r2SCAN+rVV10 gives the reaction Si-C + CH3OH → Si-OCH3 + H-C of one molecule with one Si-C bond in amorphous SiOCN (hydrogen content 11 at.%, cell composition Si$_{40}$O$_{40}$N$_{18}$C$_{10}$H$_{14}$) (at one 1.98 Å bond picked for a low transition state and for a low product, with the attacked Si bonded to 2 O, 1 N and 1 C, and the leaving C to 2 H and 2 Si at angles of 97°, 109° and 140° to the bond, before the molecule comes) (remark: the glass is a bond-switching model) a net Bader charge of the silicon atom under attack of 3.04 e and a leaving C Bader charge of -1.33 e.
r2SCAN+rVV10 gives the reaction Si-H + NH3 → Si-NH2 + H2 of one molecule with one Si-H bond in a-Si:H supercell of composition H$_{12}$Si$_{108}$ (hydrogen atomic fraction 10%) (at one 1.5 Å bond picked for a low transition state, with the attacked Si bonded to H at 1.50, Si at 2.35, Si at 2.36 and Si at 2.38 Å, and the leaving H to 1 Si, with the molecule beside it, before it reacts) (remark: a learned potential made the glass; other bonds change too) a net Bader charge of the silicon atom under attack of 0.74 e, a leaving H Bader charge of -0.63 e, a Bader charge of the nitrogen from the molecule of -1.41 e and an AIM charge on the hydrogen atom being transferred of 0.47 e.
r2SCAN+rVV10 gives the reaction Si-O + H2 → Si-H + H-O of one molecule with one Si-O bond in glassy Si$_4$O$_5$N$_2$ (pre-reactive complex, one typical scissile bond (1.65 Å), attack at Si bearing 2 O and 2 N, leaving-group O attached to 2 Si, angle at O of 139°) (remark: a learned potential made the glass) a net Bader charge of the silicon atom under attack of 3.18 e, a leaving O Bader charge of -1.64 e, an AIM charge on the attacking hydrogen atom from the reactant molecule of -0.02 e and an AIM charge on the hydrogen atom being transferred of 0.02 e.
r2SCAN+rVV10 predicts that the reaction Si-O + CH3OH → Si-OCH3 + H-O of one molecule with one Si-O bond in glassy Zn$_2$SiO$_4$ (clean amorphous host at a representative Si–O bond (1.66 Å), attacked Si environment 4 O, leaving O environment 2 Si + 1 Zn at 120° and 121° to the bond) (remark: a learned potential made the glass) has a net Bader charge of the silicon atom under attack of 3.23 e and a leaving O Bader charge of -1.62 e.